formula & space group & case & functional & remark & result & measured \\
\hline
ordered Sc$_{0.75}$In$_{0.25}$N & C2/m & ordering with C2/m symmetry, 42% of pairs unlike & PBE & - & V/N 11.9 Å³/atom & - \\
h-boron nitride & - & -1.5% (0001) biaxial strain & rev-vdW-DF2 & - & energy difference ΔE with respect to the unstrained lattice 14.39 meV/atom; average in-plane normal stress (+ tensile, − compressive) -17.51 GPa & - \\
ordered AlAs$_{0.5}$Sb$_{0.5}$ & R3m & +2.4% (10-10) biaxial strain & revPBE+D3(BJ) & - & minimum optical phonon frequency ω$_{min}$ at the Γ point (imaginary modes negative) 59.93 cm^-1 & - \\
copper(II) chloride & P-3m1 & - & LDA & - & E$_{f}$ -0.71 eV per atom & CuCl2 (C2/m): formation enthalpy -220.1 kJ/mol (298 K) \\
2H-CuYO$_{2}$ & P6$_{3}$/mmc & under 9 GPa & PBE & doubtful & hole conductivity effective mass (directional harmonic mean) 6.707 mₑ & - \\
Li5Mn3Si2O10 & P1 & - & r2SCAN & - & highest spin moment of any atom 4.440 Bohr magnetons & - \\
Ga2BAs3 & Imm2 & -2% biaxial strain in the (010) plane & HSE06@PBE & - & calculated electronic band gap 1.00 eV & - \\
SnSi$_{2}$O$_{6}$ & C222 & +1.6% (001) biaxial strain & HSE06@PBE & - & calculated direct gap E$_{g}$,dir 5.155 eV & - \\
NiIr & P4/mmm & - & PET-OMat-S (machine-learned potential) & - & isotropic shear modulus μ (Hill approximation) 124.1 GPa; VRH-averaged elastic modulus E 322.2 GPa; elastic tensor component C$_{11}$ 439.9 GPa; elastic tensor component C$_{12}$ 176.4 GPa; elastic tensor component C$_{13}$ 213.8 GPa; elastic tensor component C$_{33}$ 319.9 GPa & - \\
Ni$_{2}$Pd$_{3}$VSiGe$_{2}$ & Pm & +1.2% (001) biaxial strain & PBEsol & - & net magnetization 0.14 μB per atom & - \\
Mn$_{3}$Fe$_{2}$O$_{8}$ & Cmce & - & r2SCAN & - & highest spin moment of any atom 3.900 Bohr magnetons & - \\
AlGaO$_{3}$ & R32 & - & AM05 & doubtful: it includes the strain energy of another functional's geometry & E$_{f}$ -2.50 eV per atom & - \\
Zn$_{3}$Hg$_{5}$S$_{4}$Se$_{4}$ & Cm & - & LDA & doubtful: it includes the strain energy of another functional's geometry & E$_{f}$ -0.36 eV per atom & - \\
Zn$_{2}$SnPb$_{2}$S$_{5}$ & R3m & - & LDA & - & V/N 20.8 Å³/atom & - \\
WMoSe4 & P-3m1 & -1.5% biaxial strain in the (0001) plane & GFN1-xTB (tight binding) & doubtful: it relaxed to a cell whose proportions differ from the given one's by over 8% & V/N 18.8 Å³/atom & - \\
LuCN & C2/m & - & r2SCAN & - & V/N 13.1 Å³/atom & - \\
Ru$_{4}$NbTaSc$_{2}$Si$_{4}$ & Pm & - & PBEsol & - & average DOS within approximately ±0.4 eV of the Fermi level 0.578 states/eV per atom & - \\
Ge4S2SeTe & Pm & Pm order with 67% unlike pairs & rev-vdW-DF2 & - & calculated electronic band gap 0.64 eV & - \\
Hf2ZrTiSi4 & Pm & +1.5% biaxial strain in the (100) plane, other dimensions held & PBEsol & - & mean nearest-neighbour distance 2.571 Å; shortest Hf–X distance (X in the first shell) 2.664 Å; maximum first-shell bond length around hafnium 2.927 Å & - \\
hcp aluminum & P6$_{3}$/mmc & hexagonal close-packed starting structure & PW91 & - & average DOS within approximately ±0.2 eV of the Fermi level 0.419 states/eV per atom; average Fermi velocity 14.63 10⁵ m/s & - \\
SnSSe & P63mc & - & PBE+D3(BJ) & - & minimum optical phonon frequency ω$_{min}$ at the Γ point (imaginary modes negative) 24.27 cm^-1 & - \\
AlGaBN$_{3}$ & P3m1 & under 12 GPa & GW (G₀W₀@PBE) & - & calculated direct gap E$_{g}$,dir 5.174 eV & - \\
Ga$_{2}$FeSe$_{4}$ & I-42m & - & PBE & - & E$_{f}$ -0.45 eV per atom & - \\
GeSc$_{2}$SeTe$_{3}$ & Imm2 & - & LDA & - & V/N 26.1 Å³/atom & - \\
Zn$_{2}$MgO$_{3}$ & Cmc2$_{1}$ & ordering with Cmc21 symmetry, 56% of pairs unlike & PBE & - & ρ 4.562 g/cm^3; mean nearest-neighbour distance 1.992 Å; length of lattice vector a 3.300 Å; cell length b 17.05 Å; lattice parameter c 5.255 Å & - \\
titanium trichloride & - & two-dimensional (2D) nanosheet & SevenNet-0+D3(BJ) (machine-learned potential) & - & minimum optical phonon frequency ω$_{min}$ at the Γ point (imaginary modes negative) 17.16 cm^-1 & - \\
MnSb$_{2}$Se$_{2}$Te$_{2}$ & - & two-dimensional (2D) nanosheet & WC & - & electron affinity χ 4.61 eV & - \\
GeSi8C3 & Cm & +2% uniaxial strain along [001] & PET-MAD-S 1.6 (machine-learned potential) & - & V/N 16.1 Å³/atom & - \\
MoTi$_{3}$N$_{2}$ & Imm2 & -1.5% strain applied along the [010] axis & LDA & - & average DOS within approximately ±0.2 eV of the Fermi level 0.655 states/eV per atom; energy difference ΔE with respect to the unstrained lattice 2.870 meV/atom; stress along the uniaxial loading direction (positive for tension) -5.261 GPa & - \\
CaF2-type nickel disilicide & - & +3% axial strain along [001] at fixed cross-section & PET-MAD-S 1.6 (machine-learned potential) & without LO-TO splitting & ω$_{max}$(Γ) 323 cm^-1 & - \\
NaBiTi2O6 & P4/mmm & - & PBE & doubtful: it includes the strain energy of another functional's geometry & E$_{f}$ -2.34 eV per atom & - \\
Si$_{4}$GeCSn$_{2}$ & Pm & - & PBEsol & - & minimum optical phonon frequency ω$_{min}$ at the Γ point (imaginary modes negative) 49.20 cm^-1 & - \\